Crystal; Space group; Case; Functional; Ionization potential [eV]
orthorhombic KNi2CoO6 (001); #63; spin-unpolarized; r2SCAN+U; 3.45
orthorhombic La3InPo6 (110); #36; -; r2SCAN; 4.50
cubic In2Ge2O7 (110); #227; -; r2SCAN; 6.05
orthorhombic GeTe (100); #62; -; r2SCAN+D4; 4.46
HfTi2O6; P42/mnm; (110) surface; r2SCAN; 7.67
tetragonal Cs2MgGeTe4 (110); #121; -; r2SCAN+rVV10; 3.24
orthorhombic Tl2GeTe4 (100); #62; -; r2SCAN+rVV10; 4.84
monoclinic CaO2 (10-1); #15; -; r2SCAN; 5.25
3R-CuRhO2 (01-12); -; -; r2SCAN+rVV10; 4.82
In4GaN5; P42/mnm; (100) surface; r2SCAN+rVV10; 5.35
cubic Mg2Ti3O8 (110); #212; -; r2SCAN; 8.31
triclinic Hg3CdGa2S2Cl6 (10-1); #2; -; r2SCAN; 6.58
monoclinic Li2GeSe2 (001); #11; -; r2SCAN+rVV10; 4.03
NaLiMo2O2Br2F8; P-1; (001) surface; r2SCAN+rVV10; 7.50
tetragonal ScSbO4 (100); #109; -; r2SCAN; 7.63
TlBi3Te2I6; R-3m; (0001) surface; r2SCAN+rVV10; 5.10
monoclinic SrLaNb2O3N3 (010); #6; -; r2SCAN; 3.62
TaCu3Po4; P-43m; (100) surface; r2SCAN; 4.23
pyrite-type GeO2 (111); -; -; r2SCAN; 8.04
wurtzite BeS (11-20); -; -; r2SCAN; 6.77
Si2TeS3; P2221; (011) surface; r2SCAN+rVV10; 5.41
monoclinic Ba2Sn3O8 (100); #12; -; r2SCAN; 3.28
tetragonal Zn2SiSe4 (101); #121; -; r2SCAN+rVV10; 6.03
tetragonal WO3 (001); #129; -; r2SCAN+rVV10; 7.95
tetragonal AgHg2InS4 (001); #121; -; r2SCAN+rVV10; 5.73
monoclinic CsSbO3 (001); #12; -; r2SCAN; 3.87
monoclinic KGaS2 (001); #15; -; r2SCAN+rVV10; 5.56
tetragonal YPaO4 (112); #141; -; r2SCAN; 6.60
orthorhombic SnWO4 (010); #52; -; r2SCAN+U; 5.25
HBr; Pnma; (010) surface; r2SCAN+D4; 7.69
trigonal Hg3Mo8Se16 (0001); #164; -; r2SCAN+rVV10; 5.22
monoclinic ZrO2; P21/c; (11-1) surface; r2SCAN+rVV10; 6.86